Relaxed structures from a DFT study of these cases:
- C on O's site with added H near the interface of amorphous SiO2 on amorphous InGaZnO4 (model 2)
- C on O's site near the interface of amorphous SiO2 on amorphous InGaZnO4 (model 2)

They can include metastable forms and reference structures, such as a clean host or a free molecule. Learned potentials proposed many of the starting structures, and made any amorphous part.

A periodic cell (CGa20In20O149Si35Zn20, charge +3, net moment 1 μB), relaxed in r2SCAN:
245
Lattice="11 0 0 0 11 0 0 0 26.7144" pbc="T T T"
Zn 8.863 1.18 0.243
O 3.421 8.995 0.153
O 7.037 3.981 0.346
Zn 5.697 0.146 0.583
O 6.85 9.648 0.584
O 9.641 10.514 0.743
Zn 10.295 3.651 0.827
O 6.829 7.076 0.876
Ga 2.618 10.497 1.127
Zn 2.658 7.454 1.175
O 9.768 7.937 1.483
Zn 2.081 2.718 1.632
O 4.042 6.218 1.679
O 9.193 5.208 1.82
O 4.35 10.898 1.818
O 1.306 9.34 1.893
O 8.826 2.298 1.957
O 0.785 4.167 1.986
Zn 10.818 6.456 2.124
In 8.395 9.379 2.095
Zn 0.033 10.984 2.08
O 1.75 0.895 2.209
In 6.809 3.071 2.294
In 5.675 6.984 2.628
O 1.582 6.901 2.851
O 3.104 3.303 3.157
In 2.99 5.36 3.271
O 6.43 8.886 3.297
O 9.47 10.825 3.353
Ga 4.85 10.158 3.507
Ga 9.359 1.729 3.648
Ga 8.731 5.302 3.607
O 6.898 5.454 3.635
Ga 1.667 8.632 3.638
O 3.553 8.809 3.736
Zn 4.717 2.457 3.799
In 0.351 3.937 4
Zn 1.945 0.95 4.219
O 6.75 0.264 4.261
O 0.124 1.891 4.288
O 9.166 3.609 4.35
O 10.33 6 4.274
O 4.032 0.62 4.406
O 4.523 6.371 4.441
O 0.962 10.093 4.686
O 1.797 4.855 5.228
Zn 6.956 8.715 5.237
Zn 9.974 10.426 5.163
C 7.09 0.929 5.266
Ga 5.867 5.255 5.282
O 8.315 1.399 5.358
O 4.726 3.723 5.418
Ga 3.759 7.836 5.449
O 1.794 7.837 5.519
O 5.105 9.211 5.902
O 8.683 9.192 5.914
O 2.462 1.88 6.116
Ga 3.005 3.711 6.112
In 0.364 6.355 6.221
O 6.664 6.859 6.165
O 6.289 1.188 6.251
O 7.149 4.326 6.397
In 4.265 0.204 6.466
In 9.181 3.491 6.484
Ga 1.149 9.49 6.498
O 10.866 0.177 6.882
O 3.985 6.861 7.034
O 9.578 5.505 7.08
Ga 1.013 1.615 7.269
O 2.696 9.994 7.271
Zn 6.43 2.821 7.442
O 0.05 3.186 7.38
Ga 7.766 5.929 7.363
Zn 5.587 7.861 7.522
O 10.982 8.359 7.494
Ga 9.125 8.79 7.655
O 3.051 4.16 7.877
Zn 9.324 0.73 8.021
O 8.315 2.389 8.118
O 1.18 6.084 8.258
Ga 3.093 6.02 8.383
O 4.497 0.691 8.503
O 8.17 7.461 8.467
Zn 3.471 2.526 8.847
O 8.645 10.124 8.811
O 1.756 1.475 8.942
Zn 0.311 4.447 8.917
O 5.574 3.054 9.092
O 7.333 5.181 9.069
O 5.494 8.864 9.052
In 3.593 9.777 9.174
Ga 0.768 7.827 9.298
O 2.678 7.772 9.568
O 4.346 5.833 9.772
O 10.045 1.423 9.935
Ga 8.686 2.752 9.94
Ga 8.813 6.146 9.867
Ga 5.774 4.671 9.969
O 0.629 9.601 10.044
O 9.606 4.375 10.225
O 10.375 7.119 10.239
Zn 9.897 10.409 10.337
Ga 0.794 1.896 10.429
In 7.011 8.817 10.438
In 5.341 1.32 10.463
O 1.105 3.75 10.74
O 3.723 2.604 10.805
O 3.561 10.629 11.062
O 7.464 2.102 11.151
O 7.951 7.011 11.25
Ga 3.8 7.069 11.152
O 6.136 10.601 11.318
Ga 2.798 3.886 11.639
O 8.701 9.634 11.645
O 5.964 4.693 11.786
In 1.662 10.081 11.778
O 5.422 7.861 11.857
O 0.876 1.052 12.031
Zn 10.656 4.583 12.005
O 3.068 5.649 12.199
O 2.827 8.252 12.306
In 9.703 7.854 12.358
In 7.561 0.3 12.606
Zn 6.99 3.338 12.72
O 10.905 6.247 12.832
In 4.46 9.63 12.779
In 6.753 6.334 12.857
Zn 1.564 7.029 13.202
O 0.38 9.007 13.291
O 2.584 3.377 13.382
O 6.138 1.837 13.506
O 8.155 4.687 13.526
O 10.393 3.41 13.626
O 9.05 0.695 13.846
O 2.467 10.498 13.795
In 0.985 2.015 13.871
O 8.226 7.489 13.898
O 5.725 10.464 14.162
In 3.485 4.999 14.283
O 5.291 6.173 14.412
Si 1.18 9.818 14.496
Si 9.221 4.043 14.602
Si 5.624 0.971 14.798
O 0.199 0.023 14.993
O 2.222 6.466 15.068
Si 9.559 10.947 15.161
O 4.152 1.421 15.294
O 8.978 9.464 15.316
O 8.327 2.959 15.404
Si 8.212 8.057 15.418
O 4.07 8.195 15.636
O 1.649 2.402 15.709
Si 5.325 7.17 15.735
O 9.86 4.974 15.774
O 6.64 8.065 15.831
O 1.488 8.876 15.75
O 6.633 1.111 16.057
O 3.876 3.895 16.143
Si 2.562 7.72 16.068
Si 3.153 2.328 16.18
O 9.223 0.745 16.509
Si 8.021 1.818 16.504
O 8.954 7.226 16.561
O 5.09 6.134 16.952
Si 9.377 5.773 17.113
Si 4.612 4.67 17.437
O 2.542 7.456 17.638
O 3.113 1.903 17.721
O 8.121 5.045 17.83
O 5.85 3.784 17.89
O 7.997 2.403 17.995
O 10.501 5.997 18.242
O 0.698 0.719 18.427
Si 7.357 3.788 18.496
O 3.526 4.8 18.596
Si 1.962 1.705 18.839
Si 2.495 7.873 19.204
O 1.327 3.11 19.323
O 9.784 9.717 19.255
O 2.92 9.405 19.467
Si 10.779 10.989 19.565
O 1.023 7.525 19.736
Si 10.801 6.478 19.767
O 2.82 1.006 20.032
O 7.358 3.802 20.104
Si 3.728 5.394 20.103
O 3.513 6.978 20.057
O 9.849 1.077 20.353
O 5.252 5.245 20.521
O 9.61 7.358 20.453
O 0.146 5.124 20.613
Si 9.205 8.924 20.593
O 0.865 10.434 20.646
Si 2.462 10.521 20.557
Si 1.241 3.924 20.719
O 7.606 8.99 20.943
O 2.682 4.61 21.047
Si 6.389 4.398 21.254
Si 9.299 0.537 21.784
O 9.713 9.918 21.843
O 7.676 0.485 21.9
O 0.953 2.814 21.871
O 3.052 10.333 22.032
O 5.607 3.231 22.062
O 7.202 5.39 22.196
Si 7.149 9.955 22.192
O 5.557 9.842 22.306
O 9.923 1.475 22.944
Si 4.301 10.558 22.999
Si 0.336 2.216 23.225
O 4.679 1.093 23.292
O 8.73 7.304 23.276
Si 5.072 2.634 23.435
O 9.457 4.877 23.393
Si 8.114 5.802 23.443
O 7.734 9.63 23.695
O 3.729 3.347 24.077
O 1.167 1.166 24.171
O 0.332 3.43 24.291
O 0.765 5.994 24.268
Si 8.821 8.571 24.267
O 3.921 9.925 24.447
O 6.274 2.859 24.527
Si 10.621 4.849 24.483
O 10.276 9.056 24.707
O 7.339 5.616 24.826
O 3.043 7.386 24.773
Si 1.904 6.374 25.339
Si 3.929 8.61 25.363
O 5.479 8.145 25.5
Si 3.298 3.543 25.617
O 8.168 8.05 25.718
Si 1.036 1.329 25.783
O 2.646 4.997 25.868
O 10.067 4.921 26.018
Si 6.201 2.959 26.121
O 2.238 2.428 26.283
O 1.421 10.876 26.415
O 10.672 1.926 26.481
O 4.621 3.189 26.529
Si 6.746 8.259 26.46
O 1.193 7.126 26.615
In 10.896 8.931 26.637
O 6.812 1.521 26.706
In 8.216 5.729 26.67

A periodic cell (CGa20In20O149Si35Zn20, charge +3, net moment 1 μB), relaxed in r2SCAN:
245
Lattice="11 0 0 0 11 0 0 0 26.7144" pbc="T T T"
In 8.413 5.779 0.009
Zn 8.912 0.945 0.133
O 6.903 1.331 0.241
O 3.549 9.032 0.176
Zn 10.618 3.28 0.489
O 7.241 3.88 0.513
O 6.751 6.882 0.713
O 6.842 9.421 0.948
O 9.775 10.398 0.873
Zn 5.795 0.017 1.008
O 9.843 7.574 1.042
Ga 2.561 10.409 1.15
Zn 2.743 7.582 1.323
Zn 0.09 6.094 1.484
Zn 2.282 2.588 1.587
O 9.419 2.176 1.72
O 4.005 6.215 1.717
O 0.852 4.031 1.843
O 1.348 9.096 1.787
O 9.119 5.301 2.035
O 4.276 10.79 2.048
O 1.684 0.817 2.077
In 8.682 8.995 2.068
Zn 10.692 0.575 2.242
In 7.979 3.558 2.511
In 5.802 6.655 2.562
O 1.325 6.634 2.909
O 3.342 3.318 2.983
In 2.903 5.317 3.276
O 7.533 7.715 3.392
O 9.121 10.611 3.409
O 6.855 5.097 3.627
Ga 1.336 8.364 3.639
O 3.234 8.563 3.611
Ga 8.265 1.173 3.803
In 0.216 3.603 3.794
Ga 8.741 6.06 3.759
Ga 4.348 10.026 3.752
O 6.489 0.365 4.15
Zn 1.717 0.663 4.135
O 0.064 1.598 4.086
Zn 4.553 2.481 4.083
O 9.326 4.184 4.4
O 4.508 6.269 4.394
O 3.562 0.471 4.608
O 0.761 9.881 4.603
O 9.957 7.041 4.663
C 5.917 1.296 4.842
O 1.545 4.7 5.098
Zn 7.104 8.582 5.153
O 5.17 9.086 5.176
Zn 9.997 10.742 5.237
Ga 5.791 5.169 5.288
Ga 3.713 7.736 5.36
O 8.711 1.414 5.581
O 4.492 3.804 5.628
O 1.752 7.724 5.566
O 5.974 1.196 6.135
O 6.639 6.785 6.14
O 8.422 9.63 6.114
In 0.18 6.375 6.21
Ga 2.733 3.81 6.25
O 7.085 4.253 6.343
O 2.321 1.99 6.396
In 9.116 3.331 6.405
Ga 1.124 9.431 6.473
In 3.834 0.522 6.674
O 0.077 0.003 6.897
O 3.969 6.9 7.016
O 9.544 5.33 7.165
O 2.778 9.809 7.21
Zn 8.044 0.441 7.269
Ga 7.772 5.837 7.304
Ga 0.818 1.548 7.495
Zn 6.213 2.943 7.454
O 10.906 3.114 7.481
O 10.874 8.374 7.492
Zn 5.645 7.63 7.62
Ga 9.067 8.861 7.666
O 2.843 4.308 7.987
O 8.024 2.283 8.078
O 1.047 6.158 8.227
O 8.152 7.433 8.347
Ga 2.966 6.17 8.397
O 4.442 0.678 8.609
O 8.398 10.194 8.774
Zn 0.102 4.535 8.858
O 5.5 8.871 8.949
Zn 3.273 2.707 8.996
O 7.174 5.241 9.012
O 1.696 1.495 9.108
O 5.329 3.148 9.087
In 3.6 9.732 9.189
Ga 0.632 7.877 9.278
O 2.558 7.818 9.541
Ga 8.581 2.7 9.82
O 4.281 5.971 9.757
Ga 8.684 6.176 9.83
Ga 5.652 4.748 9.969
O 9.977 1.53 10.061
O 0.466 9.62 10.071
Zn 9.779 10.595 10.12
O 9.446 4.392 10.172
O 10.27 7.113 10.219
In 6.964 8.95 10.403
In 5.22 1.401 10.518
Ga 0.681 2.002 10.55
O 1.001 3.853 10.784
O 3.63 2.684 10.925
O 7.33 2.169 11.088
O 3.481 10.629 11.055
Ga 3.728 7.121 11.191
O 7.844 7.111 11.184
O 6.053 10.669 11.309
O 8.667 9.743 11.554
Ga 2.66 3.96 11.721
O 5.907 4.785 11.771
In 1.559 10.149 11.758
O 5.333 7.951 11.858
Zn 10.512 4.67 11.966
O 0.879 1.133 12.123
O 3.017 5.71 12.232
In 9.641 7.961 12.273
O 2.717 8.295 12.283
In 7.535 0.386 12.537
Zn 6.951 3.423 12.672
O 10.796 6.328 12.809
In 6.692 6.436 12.83
In 4.358 9.685 12.815
Zn 1.454 7.096 13.217
O 0.316 9.069 13.308
O 6.133 1.906 13.473
O 2.482 3.489 13.47
O 8.095 4.778 13.509
O 10.316 3.482 13.609
O 8.997 0.756 13.821
O 8.168 7.606 13.843
O 2.443 10.509 13.799
In 0.9 2.113 13.949
O 5.665 10.542 14.149
In 3.44 5.102 14.315
O 5.25 6.262 14.409
Si 1.136 9.877 14.5
Si 9.162 4.133 14.588
Si 5.599 1.053 14.766
O 0.162 0.101 14.977
Si 9.516 0.019 15.135
O 2.156 6.556 15.078
O 4.127 1.546 15.225
O 8.955 9.533 15.318
O 8.269 3.065 15.412
Si 8.168 8.137 15.379
O 4.019 8.28 15.617
O 9.848 5.052 15.745
Si 5.285 7.268 15.725
O 1.624 2.475 15.774
O 6.597 8.166 15.8
O 1.433 8.958 15.78
O 6.591 1.197 16.042
Si 2.517 7.805 16.079
Si 3.153 2.419 16.166
O 3.866 3.994 16.165
O 9.19 0.834 16.475
Si 7.982 1.9 16.494
O 8.884 7.274 16.515
O 5.057 6.241 16.953
Si 9.407 5.865 17.089
Si 4.645 4.758 17.441
O 2.55 7.518 17.646
O 3.187 1.951 17.694
O 5.931 3.916 17.833
O 8.238 5.105 17.907
O 7.992 2.457 18
O 10.584 6.173 18.15
O 0.761 0.771 18.403
Si 7.405 3.863 18.509
O 3.641 4.816 18.675
Si 2.025 1.762 18.801
Si 2.583 7.903 19.224
O 9.87 9.767 19.23
O 1.391 3.17 19.273
Si 10.855 0.044 19.55
O 2.99 9.442 19.478
Si 10.857 6.534 19.716
O 1.141 7.502 19.808
O 2.89 1.073 19.989
O 3.666 7.027 20.025
O 7.357 3.869 20.115
Si 3.783 5.433 20.177
O 9.913 1.126 20.336
O 9.678 7.412 20.418
O 0.091 5.128 20.509
Si 2.545 10.594 20.533
Si 9.278 8.975 20.563
O 0.947 10.505 20.635
Si 1.234 3.983 20.662
O 5.22 5.182 20.802
O 7.682 9.027 20.919
O 2.619 4.74 21.048
Si 6.494 4.407 21.371
Si 9.362 0.569 21.762
O 0.96 2.871 21.814
O 9.791 9.959 21.812
O 7.737 0.518 21.862
O 3.171 10.47 21.994
O 7.364 5.43 22.239
Si 7.22 9.984 22.171
O 5.943 3.179 22.272
O 5.633 9.8 22.305
O 10.004 1.476 22.94
Si 4.397 10.55 23.005
Si 0.432 2.208 23.168
O 8.82 7.372 23.34
O 4.92 1.02 23.415
O 9.643 4.96 23.432
Si 8.274 5.849 23.487
Si 5.364 2.544 23.608
O 7.832 9.716 23.671
O 1.363 1.134 23.995
O 4.001 3.278 24.181
O 0.439 3.378 24.291
O 0.986 5.92 24.342
Si 8.873 8.657 24.312
O 3.859 9.861 24.37
Si 10.801 4.826 24.51
O 10.332 9.139 24.748
O 6.489 2.718 24.79
O 7.551 5.612 24.893
O 3.217 7.294 24.892
Si 2.121 6.243 25.441
Si 3.997 8.632 25.378
O 5.579 8.318 25.468
Si 1.208 1.14 25.609
Si 3.488 3.401 25.693
O 8.168 8.213 25.752
O 2.817 4.843 25.948
O 10.269 4.855 26.09
O 10.758 1.632 26.185
O 2.359 2.268 26.225
O 1.577 10.702 26.254
Si 6.353 2.803 26.396
Si 6.76 8.237 26.52
In 0.078 8.952 26.631
O 4.744 3.039 26.704
O 1.366 6.945 26.711

A periodic cell (CGa20In20O149Si35Zn20, charge +3, net moment 1 μB), relaxed in r2SCAN:
245
Lattice="11 0 0 0 11 0 0 0 26.7144" pbc="T T T"
O 7.14 3.894 0.12
O 3.425 9.053 0.122
Zn 8.836 1.032 0.214
O 9.642 10.363 0.707
Zn 5.782 0.154 0.786
Zn 10.192 3.478 0.807
O 6.793 7.02 0.777
O 6.812 9.566 0.796
Ga 2.543 10.551 1.031
Zn 2.81 7.539 1.219
O 9.826 7.645 1.248
Zn 2.005 2.801 1.552
Zn 0.12 6.264 1.651
O 4.21 0.055 1.757
O 4.145 6.293 1.754
O 8.989 2.195 1.915
O 0.65 4.287 1.886
O 8.834 5.008 1.877
O 1.3 9.351 1.856
Zn 10.95 0.036 2.011
O 1.633 0.966 2.05
In 8.563 9.173 2.111
In 7.238 3.448 2.192
In 5.824 6.987 2.657
O 1.631 6.896 2.83
O 3.14 3.464 2.934
O 9.517 10.743 3.338
O 7.059 0.865 3.379
In 3.072 5.463 3.37
O 7.151 8.374 3.418
Ga 4.537 10.435 3.497
Ga 1.65 8.61 3.614
O 6.872 5.366 3.707
Ga 8.739 5.418 3.689
O 3.559 8.886 3.733
Ga 9.199 1.634 3.764
In 0.268 4.008 3.929
Zn 1.616 0.828 4.098
Zn 4.218 2.483 4.118
C 6.168 0.476 4.178
O 0.11 1.978 4.159
O 9.102 3.63 4.299
O 10.349 6.035 4.292
O 3.507 0.695 4.461
O 4.572 6.48 4.488
O 0.902 10.012 4.649
O 1.737 4.823 5.248
Zn 9.945 10.515 5.229
Ga 5.831 5.281 5.34
Zn 6.981 8.686 5.304
O 6.03 0.975 5.36
O 4.553 3.853 5.46
O 1.823 7.822 5.507
Ga 3.776 7.914 5.51
O 8.894 1.311 5.658
O 5.149 9.2 5.96
O 8.69 9.224 5.985
In 0.363 6.357 6.241
O 6.681 6.819 6.236
Ga 2.879 3.795 6.33
In 9.227 3.304 6.437
O 7.133 4.284 6.366
In 4.218 0.258 6.482
O 2.581 1.957 6.507
Ga 1.164 9.504 6.505
O 0.061 0.024 6.943
O 9.599 5.367 7
O 3.982 6.851 7.062
O 2.787 9.885 7.244
Ga 7.836 5.865 7.343
Zn 8.662 0.566 7.429
Ga 0.992 1.521 7.45
O 0.069 3.115 7.474
O 0.005 8.305 7.486
Zn 5.606 7.822 7.566
Zn 6.474 3.134 7.686
Ga 9.174 8.76 7.681
O 3.014 4.248 8.073
O 8.217 2.354 8.161
O 1.151 6.095 8.28
O 8.272 7.378 8.449
O 4.581 0.679 8.512
Ga 3.081 6.117 8.468
O 8.601 10.178 8.698
Zn 3.418 2.499 8.896
Zn 0.327 4.428 8.932
O 1.772 1.385 9.111
O 7.3 5.144 9.053
O 5.515 8.827 9.097
O 5.455 3.108 9.203
In 3.634 9.775 9.175
Ga 0.742 7.826 9.312
O 2.654 7.788 9.583
O 4.399 5.948 9.818
Ga 8.718 2.698 9.938
Ga 8.805 6.125 9.882
Ga 5.758 4.735 10.049
O 10.069 1.471 10.1
O 0.568 9.583 10.065
O 9.588 4.372 10.221
Zn 9.868 10.525 10.161
O 10.376 7.094 10.274
In 5.309 1.334 10.532
Ga 0.797 1.924 10.55
In 6.963 8.829 10.535
O 1.101 3.785 10.792
O 3.664 2.557 10.886
O 3.562 10.601 11.066
O 7.441 2.127 11.156
O 7.924 7.011 11.241
Ga 3.812 7.102 11.215
O 6.121 10.628 11.376
O 8.713 9.674 11.549
Ga 2.79 3.892 11.688
In 1.642 10.098 11.763
O 5.952 4.722 11.855
O 5.419 7.9 11.945
Zn 10.637 4.621 12.007
O 0.946 1.069 12.134
O 3.077 5.66 12.22
In 9.717 7.911 12.308
O 2.8 8.259 12.319
In 7.617 0.348 12.569
Zn 7.008 3.359 12.744
O 10.867 6.279 12.859
In 6.779 6.364 12.902
In 4.42 9.657 12.857
Zn 1.541 7.029 13.208
O 0.369 9.052 13.288
O 2.593 3.411 13.438
O 6.172 1.842 13.515
O 8.174 4.725 13.533
O 10.402 3.437 13.636
O 9.082 0.71 13.842
O 2.503 10.475 13.813
In 0.993 2.059 13.941
O 8.239 7.576 13.874
O 5.707 10.48 14.213
In 3.518 5.031 14.299
O 5.317 6.196 14.446
Si 1.19 9.833 14.496
Si 9.238 4.077 14.61
Si 5.645 0.993 14.815
O 0.232 0.051 15.008
O 2.226 6.48 15.055
Si 9.589 10.982 15.168
O 4.181 1.485 15.307
O 8.327 2.999 15.403
Si 8.224 8.108 15.409
O 9.002 9.507 15.351
O 4.068 8.22 15.628
O 1.474 8.878 15.748
O 1.673 2.442 15.77
O 9.889 4.996 15.781
Si 5.339 7.215 15.753
O 6.651 8.117 15.823
O 6.66 1.134 16.072
Si 2.561 7.732 16.054
Si 3.189 2.382 16.208
O 3.898 3.954 16.166
O 9.262 0.803 16.504
Si 8.042 1.855 16.507
O 8.951 7.244 16.535
O 5.117 6.196 16.985
Si 9.402 5.811 17.107
Si 4.643 4.725 17.455
O 2.545 7.438 17.617
O 3.171 1.964 17.751
O 8.165 5.081 17.849
O 5.886 3.831 17.877
O 8.025 2.438 17.998
O 10.538 6.068 18.216
O 0.725 0.801 18.398
Si 7.386 3.824 18.496
O 3.574 4.842 18.629
Si 1.991 1.771 18.842
Si 2.516 7.912 19.166
O 9.781 9.79 19.195
O 1.366 3.179 19.328
O 2.916 9.461 19.354
Si 10.788 0.054 19.511
Si 10.82 6.544 19.745
O 1.055 7.573 19.733
O 2.822 1.047 20.04
O 3.554 7.056 20.036
O 7.365 3.833 20.101
Si 3.761 5.47 20.123
O 9.865 1.151 20.297
O 9.628 7.432 20.413
Si 9.212 8.996 20.539
Si 2.462 10.537 20.487
O 0.147 5.189 20.595
O 5.28 5.327 20.567
O 0.865 10.461 20.579
Si 1.258 4.006 20.715
O 7.616 9.046 20.898
O 2.688 4.709 21.058
Si 6.405 4.426 21.258
Si 9.284 0.611 21.716
O 7.659 0.548 21.812
O 9.717 10 21.78
O 0.952 2.91 21.872
O 3.063 10.248 21.936
O 5.595 3.25 22.021
Si 7.165 10.013 22.148
O 7.262 5.366 22.211
O 5.581 9.834 22.302
O 9.893 1.551 22.883
Si 4.279 10.528 22.927
O 4.608 1.082 23.16
Si 0.314 2.262 23.188
O 8.677 7.397 23.23
Si 5.065 2.595 23.367
Si 8.141 5.877 23.441
O 9.516 5.001 23.459
O 7.794 9.755 23.647
O 1.154 1.173 24.078
O 3.748 3.321 24.052
Si 8.817 8.648 24.239
O 0.293 3.419 24.318
O 6.285 2.736 24.446
O 0.863 5.953 24.35
O 3.844 9.916 24.366
Si 10.664 4.868 24.549
O 10.315 9.034 24.651
O 7.362 5.721 24.82
O 3.124 7.346 24.826
Si 3.943 8.653 25.34
Si 2.029 6.301 25.399
O 5.511 8.291 25.476
Si 3.354 3.452 25.604
Si 1.013 1.288 25.693
O 8.154 8.204 25.703
O 2.764 4.926 25.92
Si 6.25 2.809 26.045
O 10.128 4.929 26.105
O 2.215 2.388 26.227
O 1.395 10.814 26.281
O 10.633 1.822 26.398
O 4.672 3.024 26.487
Si 6.744 8.303 26.482
O 6.874 1.386 26.624
In 8.258 5.778 26.645
In 10.956 8.88 26.567
O 1.314 7.039 26.691

A periodic cell (CGa20In20O149Si35Zn20, charge +4), relaxed in r2SCAN:
245
Lattice="11 0 0 0 11 0 0 0 26.7144" pbc="T T T"
O 6.788 1.574 0.05
O 3.461 9.014 0.147
Zn 8.927 1.267 0.288
O 7.073 4.01 0.366
Zn 5.707 0.153 0.579
O 6.867 9.661 0.591
Zn 10.553 3.824 0.721
O 9.681 10.572 0.755
O 6.854 7.088 0.884
Zn 2.647 7.463 1.132
Ga 2.656 10.492 1.127
O 9.75 7.994 1.508
Zn 2.204 2.658 1.696
O 4.028 6.226 1.654
O 9.299 5.195 1.809
O 4.386 10.89 1.849
O 1.338 9.323 1.865
O 8.742 2.247 2.019
O 0.949 4.151 2.04
In 8.398 9.447 2.082
Zn 0.085 10.972 2.11
Zn 10.769 6.568 2.24
O 1.816 0.863 2.263
In 6.771 3.024 2.269
In 5.661 6.988 2.604
O 1.58 6.903 2.834
In 2.944 5.321 3.192
O 3.183 3.273 3.262
O 6.468 8.887 3.3
O 9.504 10.781 3.377
Ga 4.868 10.122 3.525
Ga 9.365 1.694 3.642
Ga 8.745 5.229 3.582
O 6.926 5.474 3.601
Ga 1.721 8.622 3.615
O 3.611 8.736 3.695
Zn 4.788 2.419 3.871
In 0.343 3.9 4.013
O 6.777 0.372 4.193
Zn 1.967 0.919 4.279
O 0.13 1.853 4.255
O 10.329 5.982 4.266
O 9.188 3.575 4.378
O 4.511 6.283 4.411
O 4.099 0.586 4.467
O 1.05 10.063 4.636
O 1.793 4.811 5.224
Ga 5.884 5.253 5.235
Zn 6.969 8.673 5.242
Zn 10.046 10.466 5.196
C 7.193 0.816 5.273
O 8.399 1.329 5.379
Ga 3.77 7.774 5.441
O 1.821 7.802 5.504
O 4.806 3.615 5.617
O 5.111 9.161 5.857
O 8.66 9.265 5.904
O 2.408 1.825 6.149
Ga 2.97 3.64 6.123
O 6.671 6.854 6.128
In 0.383 6.336 6.22
O 7.197 4.351 6.305
O 6.5 0.82 6.388
In 4.285 0.14 6.506
In 9.15 3.396 6.526
Ga 1.19 9.494 6.494
O 10.993 10.998 6.849
O 9.609 5.434 7.03
O 4.012 6.788 7.015
Ga 0.92 1.511 7.33
Ga 7.824 5.947 7.297
O 2.773 9.887 7.277
O 0.008 3.114 7.391
Zn 6.137 3.143 7.361
Zn 5.584 7.806 7.527
O 10.992 8.319 7.454
Ga 9.175 8.833 7.615
Zn 7.874 0.598 7.916
O 3.006 4.138 7.875
O 8.08 2.45 8.129
O 1.169 6.067 8.244
Ga 3.07 6.003 8.374
O 8.253 7.455 8.376
O 4.526 0.697 8.51
O 8.494 10.111 8.77
Zn 3.403 2.51 8.87
Zn 0.271 4.439 8.895
O 1.721 1.443 8.98
O 7.265 5.253 8.991
O 5.522 8.894 8.995
O 5.472 3.113 9.095
In 3.611 9.77 9.208
Ga 0.744 7.84 9.29
O 2.647 7.788 9.545
O 4.309 5.864 9.769
Ga 8.779 6.175 9.826
Ga 8.658 2.752 9.917
O 10.008 1.497 9.998
Ga 5.753 4.726 9.963
O 0.549 9.612 10.021
O 9.548 4.402 10.167
O 10.362 7.107 10.218
Zn 9.847 10.55 10.19
In 5.289 1.386 10.539
Ga 0.749 1.928 10.456
In 6.962 8.849 10.465
O 1.063 3.787 10.727
O 3.646 2.606 10.826
O 7.402 2.135 11.119
O 3.529 10.63 11.074
O 7.908 7.047 11.199
Ga 3.751 7.084 11.159
O 6.111 10.642 11.284
O 8.697 9.689 11.553
Ga 2.742 3.912 11.652
O 5.963 4.727 11.767
O 5.371 7.899 11.848
In 1.601 10.104 11.751
Zn 10.604 4.625 11.977
O 0.891 1.083 12.051
O 3.038 5.665 12.2
In 9.682 7.915 12.298
O 2.76 8.26 12.285
In 7.541 0.314 12.582
Zn 6.982 3.371 12.723
O 10.848 6.287 12.809
In 6.737 6.371 12.843
In 4.374 9.63 12.836
Zn 1.51 7.043 13.215
O 0.34 9.044 13.272
O 2.544 3.409 13.392
O 6.095 1.867 13.461
O 8.144 4.737 13.498
O 10.367 3.448 13.601
O 9.029 0.728 13.812
O 8.197 7.566 13.842
O 2.454 10.489 13.784
In 0.947 2.053 13.888
O 5.705 10.5 14.13
In 3.458 5.021 14.293
O 5.268 6.196 14.385
Si 1.149 9.839 14.482
Si 9.204 4.088 14.584
Si 5.598 1.008 14.77
O 0.179 0.057 14.968
O 2.19 6.49 15.064
Si 9.535 10.989 15.136
O 4.127 1.451 15.274
O 8.947 9.511 15.299
O 8.29 3.008 15.367
Si 8.188 8.1 15.38
O 4.041 8.226 15.578
O 1.629 2.425 15.721
Si 5.299 7.2 15.705
O 1.448 8.893 15.734
O 9.853 5.002 15.76
O 6.615 8.094 15.791
O 6.616 1.154 16.019
O 3.857 3.921 16.141
Si 2.54 7.753 16.054
Si 3.136 2.352 16.182
O 9.209 0.804 16.474
Si 7.999 1.868 16.477
O 8.937 7.254 16.506
O 5.053 6.172 16.923
Si 9.363 5.815 17.092
Si 4.592 4.709 17.43
O 2.556 7.512 17.625
O 3.114 1.923 17.721
O 8.107 5.091 17.808
O 5.837 3.834 17.882
O 7.978 2.45 17.968
O 10.482 6.053 18.222
O 0.7 0.748 18.439
Si 7.346 3.835 18.481
O 3.513 4.841 18.594
Si 1.966 1.732 18.847
Si 2.497 7.915 19.197
O 1.332 3.139 19.327
O 9.784 9.757 19.27
O 2.922 9.444 19.473
Si 10.785 0.024 19.581
O 1.021 7.561 19.713
Si 10.797 6.518 19.751
O 2.823 1.04 20.044
O 7.358 3.851 20.091
Si 3.723 5.434 20.102
O 3.512 7.018 20.051
O 9.862 1.112 20.379
O 5.247 5.28 20.522
O 9.614 7.392 20.458
O 0.145 5.16 20.591
Si 9.21 8.958 20.604
Si 2.466 10.554 20.568
Si 1.241 3.963 20.715
O 0.869 10.465 20.662
O 2.679 4.652 21.049
O 7.612 9.027 20.958
Si 6.394 4.443 21.246
Si 9.318 0.566 21.809
O 7.696 0.523 21.934
O 0.954 2.865 21.883
O 9.72 9.943 21.865
O 3.054 10.364 22.048
O 5.63 3.277 22.075
O 7.205 5.439 22.192
Si 7.159 9.993 22.204
O 5.565 9.893 22.308
O 9.952 1.495 22.975
Si 4.31 10.606 22.999
Si 0.355 2.259 23.238
O 4.67 1.144 23.291
O 8.751 7.335 23.287
Si 5.086 2.677 23.439
O 9.476 4.913 23.36
Si 8.129 5.834 23.432
O 7.726 9.65 23.714
O 3.752 3.403 24.094
O 1.197 1.23 24.204
O 0.81 6.049 24.19
O 0.344 3.48 24.305
Si 8.833 8.607 24.267
Si 10.658 4.92 24.426
O 6.285 2.876 24.544
O 3.962 9.977 24.462
O 3.085 7.43 24.743
O 10.283 9.112 24.71
O 7.373 5.626 24.828
Si 1.923 6.435 25.284
Si 3.969 8.646 25.349
O 5.513 8.163 25.5
Si 3.319 3.613 25.627
O 8.204 8.067 25.733
Si 1.082 1.392 25.813
O 2.632 5.055 25.858
O 10.13 5.044 25.975
Si 6.211 3.011 26.132
O 2.288 2.481 26.323
O 1.452 10.937 26.447
O 10.733 2.018 26.54
Si 6.777 8.269 26.461
O 4.643 3.296 26.552
O 1.203 7.192 26.553
In 10.9 8.964 26.632
In 8.251 5.74 26.668
